1. hexagonal ordered W₀.₅Mo₀.₅Sb in P6̄m2, (112̄0) facet, film thickness 7.1 Å: AM05 near-Fermi-level density of states (DOS, window half-width ≈ 0.2 eV) 0.712 states/eV per atom
2. hexagonal MgPb₃ in P6̄m2, (112̄0) facet, film thickness 3.5 Å: DFT (PBEsol) (remark: doubtful: it includes the strain energy of another functional's geometry) E_surf 0.5 J m⁻²